The complex formed by Ca at the Al position and Be at the Al position in AlN (charge -1, spin 1/2, about C1 symmetry, nucleus: Al with 4 N at 1.88 to 1.90 Å, 4.35 Å from the atom with the most spin) was studied in DD-PBE0 on HSE06 geometries, where its quadrupole coupling constant CQ(²⁷Al) equals 1.93 MHz and its integrated spin magnetization in the atom's Voronoi volume equals 0.010 electrons.
Within r²SCAN with half a core hole, an O atom (neighbours Ga at 1.82 Å (which has 4 O), Zn at 2.05 Å (4 O), Zn at 2.12 Å (5 O), In at 2.18 Å (5 O); 2.57 Å from the defect) at an O vacancy (charge 0; the missing O was bonded to 2 In and 1 Ga; nearest metals In at 1.7 Å, In at 1.8 Å, Ga at 2.4 Å, In at 3.0 Å and Ga at 3.4 Å) in amorphous In-Ga-Zn oxide (In:Ga:Zn = 3:2:1) (1 eV broadening, energy scale calibrated to ZnO's measured peak) (remark: not checked against measurements; a learned potential made the glass) is found to have an oxygen K-edge photoabsorption cross section at peak 1 of 2 of 1.21 Mb and an O K-edge absorption cross section at the 2nd of 2 peaks of 0.43 Mb.
Within r²SCAN on HSE06 geometries, the complex formed by the O self-interstitial and Zr at the Hf position in monoclinic HfO2 (spin-1/2 center with charge -1 and roughly C1 symmetry) (remark: this charge is never the stable one) is found to have a combined contribution of all hafnium atoms to the net spin magnetisation of -0.03 electrons, a combined contribution of all oxygen atoms to the net spin magnetisation of 1.04 electrons and a combined contribution of all zirconium atoms to the net spin magnetisation of -0.01 electrons.
interstitial fluorine in amorphous InGaZnO4 (mean over 3 sites with 3 Zn around the defect's anion, Fermi level at the conduction band minimum, against ½F2) was studied in HSE (remark: a learned potential made the glass; not checked against measurements), where its formation energy in charge state -1 equals -3.17 eV.
Within r²SCAN, CoSi2 [Fm-3m] (fluorite-type structure, in tension along [211], other stresses relaxed) is found to have a volume strain εV in tension at ε = 1% of 0.4 %, a volume strain εV in tension at ε = 2.5% of 0.9 %, a volume strain εV in tension at ε = 5% of 1.9 % and a volume strain εV in tension at ε = 7.5% of 2.8 %.
the reaction Ru(C6H6)(chd)* → Ru(C6H6)* + chd* on Ru(10-15) precovered with 5.9 NH per nm² (1.69 nm² cell, chd: 1,3-cyclohexadiene) was studied in harmonic transition-state theory on rev-vdW-DF2 (remark: this method missed its lab check on clean surfaces' barriers; the barrier may be far too high, as the path may not begin at the reactant's lowest pose; the layer rearranges into a higher form than its reference, and a lower one may exist; the search may have missed a lower arrangement of the layer; DFT didn't follow the whole path; may be too fast, as any rise to the separated fragments isn't counted), where its log10 of the reactive uptake coefficient at 300 °C, excluding site blocking by the layer equals 0.0.
The complex formed by Nb at the Zr position and F at the O position in monoclinic ZrO2 [P21/c, monoclinic] (charge +1, spin 1/2, on the O site with 3 Zr at a mean 2.09 Å, about C1 symmetry, nucleus: O with 1 Nb at 1.99 Å and 2 Zr at 2.11 to 2.18 Å, 1.99 Å from the atom with the most spin) was studied in r²SCAN on HSE06 geometries (remark: in a test radical the isotropic part was over 25% off the all-electron value), where its a_iso(¹⁷O) equals 1.53 MHz and its axial component of the ¹⁷O hyperfine tensor, (A∥ − A_iso)/2 equals -1.94 MHz.
Within r²SCAN on HSE06 geometries, the complex formed by the B vacancy and C at the N position in cubic BN (charge 0, spin 1, about C3v symmetry, nucleus: C with 3 B at 1.56 Å, part of the defect, 2.78 Å from the atom with the most spin) is found to have an integrated spin magnetization in the atom's Voronoi volume of -0.080 electrons.
ZnTe:Li (F-43m, N_Li = 5.6×10²⁰ cm⁻³, 3.12% of Zn sites) (without spin-orbit coupling, r2SCAN+rVV10 cell size and shape kept as before doping, periodically spaced neutral dopants) was studied in r²SCAN (remark: not checked against measurements), where its Fermi velocity relative to that of the undoped band, corrected for supercell zone folding equals 0.97, its spectral weight of the unfolded band at the Fermi surface equals 97 %, its Li-projected weight of the band at EF equals 0.4 % and its projection of the pristine host band onto the atom the dopant replaces, at the Fermi surface equals 0.5 %.
An O atom (bonded to 2 In and 1 Zn; to 3 In and 1 Zn without the defect; 1.77 Å from the defect) at interstitial H (charge +1; as a hydroxyl; nearest metals Zn at 2.4 Å, In at 2.6 Å, In at 2.7 Å, In at 2.7 Å and Zn at 3.0 Å) in amorphous indium zinc oxide with an atomic In:Zn ratio of 2:1 was studied in LAK on r²SCAN geometries (remark: such values missed their lab check; a learned potential made the glass; includes a lasting rearrangement of the glass), where its C_Q(¹⁷O) equals 3.71 MHz.
Within r²SCAN, a Ga atom (neighbours O at 1.82, 1.87, 1.94 and 1.97 Å; nearest metal Ga at 2.84 Å; 1.64 Å from the defect) at an O vacancy with one H 2.3 Å away (charge 0; as H on metal; the missing O was bonded to 3 Ga; the metals nearest to the vacant site are Ga at 1.6 Å, Ga at 1.7 Å, Ga at 1.9 Å, Zn at 3.2 Å and Ga at 3.3 Å) in amorphous gallium zinc oxide with an atomic Ga:Zn ratio of 5:1 (remark: not checked against measurements; a learned potential made the glass; this method's Ga and In couplings were 30 to 70% too small in two measured radicals; the isotropic part lacks core polarization; this form is never the stable one in HSE06) is found to have a ⁶⁹Ga isotropic HFC constant of 684 MHz, a smallest-magnitude principal component of the ⁶⁹Ga HFC tensor of 654 MHz, a ⁶⁹Ga hyperfine tensor eigenvalue of second-largest magnitude of 657 MHz and a gallium-69 principal hyperfine parameter A of largest magnitude of 742 MHz.
Rh at the Si position in 3C-SiC (overall spin moment 0 μB when the defect charge is +1, 1 μB when it is 0) was studied in r²SCAN (remark: this method missed its lab check), where its ε(0/+1) − Ev equals 1.37 eV and its Ec − ε(0/+1) equals 0.35 eV.
HI adsorbed on Si-terminated tetragonal MoSi2(112) precovered with 5.6 I per nm² (1.24 nm² cell) was studied in rev-vdW-DF2 (remark: the surface itself rearranges; the search may have missed a lower arrangement of the layer), where its q_Bader(ads) equals -0.02 e, its work function shift upon adsorption equals 0.12 eV and its upper end of the adsorbate's harmonic vibrational spectrum equals 2086 cm⁻¹.
Within r²SCAN, Ni segregated to the coincidence interface between Ru(0001) and TiN(001) (solute replacing Ru, d = 1.1 Å from the interface plane, solute density 1/1.01 nm⁻², coincidence cell 16:11, twist 4.3°, ε(TiN) = 3.1%, -0.2%) (remark: not checked against measurements; an idealized interface, with no sites tried inside the TiN) is found to have an E_seg vs. substitutional solute in bulk Ru (E_seg < 0: segregation favored) of -0.64 eV.
An O atom (bonded to 2 In and 2 Ga; 3.72 Å from the defect) at an O vacancy with one H 3.4 Å away (charge -1; as H on metal; the missing O was bonded to 3 In and 1 Ga; the metals nearest to the vacant site are In at 1.5 Å, In at 2.0 Å, Ga at 2.2 Å, In at 3.3 Å and Ga at 3.6 Å) in amorphous indium gallium oxide with an atomic In:Ga ratio of 1:1 was studied in r²SCAN (remark: not checked against measurements; a learned potential made the glass; metals trap two of the electrons, and in HSE06 such forms are almost never as stable as charge +1; without the cell's charged background, about 0.2 eV higher per unit of positive charge; with the core hole its sign may differ), where its initial-state chemical shift of the O 1s binding energy from its mean in the defect-free film equals 0.63 eV and its O 1s binding energy shift in the initial-state approximation, relative to the same atom without the defect equals 0.04 eV.
Co at the Sn position in tetragonal rutile SnO2 (M_tot = 3 μ_B at q = 0, M_tot = 4 μ_B at q = -1, metastable state at q = 0) was studied in r²SCAN (remark: a lower electronic state was found; such values missed their lab check), where its E_rel (q = 0, from the q = -1 geometry) equals 0.73 eV, its dimensionless Huang–Rhys coupling constant S for the defect relaxing in charge state 0 from its charge -1 geometry equals 15, its ħω_eff, charge state q = 0, along the 0/-1 configuration coordinate equals 40 meV, its E_rel (q = -1, from the q = 0 geometry) equals 0.89 eV, its dimensionless Huang–Rhys coupling constant S for the defect relaxing in charge state -1 from its charge 0 geometry equals 18 and its ħω_eff, charge state q = -1, along the 0/-1 configuration coordinate equals 43 meV.
The recoil ejection of F from the surface of initially clean Al(110) surface with F at a coverage of 17.8 × 10¹⁴ cm⁻² (topmost F, bonded to 2 Al atoms of the slab, initial velocity along the outward normal, 0.90 nm² supercell, T = 0 K) was studied in r²SCAN molecular dynamics (remark: not checked against measurements; the fragment may still share charge with the slab where its flight was stopped), where its estimated asymptotic outward kinetic energy of F for an initial recoil energy of 10.02 eV equals 0.28 eV.
The P self-interstitial in InP (charge -1, C2 symmetry, local vibrational mode: the 2nd highest of 4 found about its light atoms) was studied in PBEsol at r²SCAN's lattice (remark: may depend on the cell's size and k-points), where its harmonic wavenumber ν̃ equals 369 cm⁻¹.
An H atom (neighbours In at 1.72 Å (which has 4 O), In at 2.18 Å (4 O); nearest O at 2.11 and 2.61 Å) at an O vacancy with one H 2.4 Å away (charge 0; as H on metal; the missing O was bonded to 3 In and 1 Ga; the metals nearest to the vacant site are Ga at 1.6 Å, In at 2.3 Å, In at 2.5 Å, In at 3.6 Å and Ga at 3.8 Å) in a-In–Ga–Zn–O with cation ratio In:Ga:Zn = 3:1:1 was studied in r²SCAN (remark: not checked against measurements; a learned potential made the glass; it may ionize in a larger cell; this form is never the stable one in HSE06), where its ¹H isotropic hyperfine coupling constant equals 92.4 MHz, its ¹H HFCC (smallest-magnitude principal component) equals 90.4 MHz, its intermediate-magnitude principal value of the ¹H hyperfine tensor equals 90.9 MHz and its largest-magnitude principal value of the ¹H hyperfine tensor equals 95.7 MHz.
Within PW6B95-D3(BJ)//ωB97X-D3(BJ), the product complex of the gas-phase ligand exchange Rh(acac)(cod) + AlH(CH3)2 → RhH(cod) + Al(acac)(CH3)2 (singlet; acac: acetylacetonate, cod: 1,5-cyclooctadiene) (remark: not checked against measurements) is found to have a ΔH_298 with respect to the isolated reactants of -223.3 kJ mol⁻¹.
Within r²SCAN, Si3Ge in the P-4m2 structure with 6.25% substitution of Ge by Zn (7.5×10²⁰ cm⁻³) (ordered alloy, periodic dopants in charge state q = 0, undoped lattice parameters from r2SCAN) (remark: not checked against measurements) is found to have a mean lattice strain Δa/a on cell relaxation of -0.020 %, an eigenstrain along the c axis of 0.278 %, a relative change in lattice parameter perpendicular to c at zero stress of -0.168 %, a linear lattice dilation per unit dopant density of -0.26 Å³ and a theoretical ΔEg from dopant-induced strain only of -0.024 eV.
An O atom (neighbours Ga at 1.84 Å (which has 4 O), Ga at 1.84 Å (4 O), Ga at 1.90 Å (4 O)) in amorphous Ga2O3 (defect-free, quenched sample 6, rearranged to a lower form, 1 eV broadening, energy scale calibrated to ZnO's measured peak) was studied in r²SCAN with a full core hole (remark: such values missed their lab check; a learned potential made the glass), where its X-ray absorption onset E_onset at the O K edge (0.25 Mb criterion) equals 533.41 eV, its center of gravity of the O K-edge absorption from 528 to 548 eV equals 538.90 eV and its photon energy hν of the single maximum in the O K-edge photoabsorption cross-section equals 537.2 eV.
an antiparallel bilayer of boron phosphide in Ab Ba stacking (sites labeled bottom to top, uppercase for anions and lowercase for cations) was studied in DFT-LDA (remark: not checked against measurements), where its interlayer spacing d (between the facing atomic planes) equals 3.985 Å and its rigid-layer compressional mode frequency equals 53.4 cm⁻¹.
fluorinated α-Al2O3(0001) with 15.3 μ-F per nm², after adsorbing 5.8 HF/nm² (periodic surface cell, 1.37 nm² in area) was studied in HSE06//r²SCAN+rVV10 (remark: a rebuilt layer, which a real surface needn't reach), where its Ev of the slab's upper half relative to E_vac equals -8.71 eV and its lowest unoccupied eigenvalue of the upper half of the slab, aligned to the vacuum level equals -1.17 eV.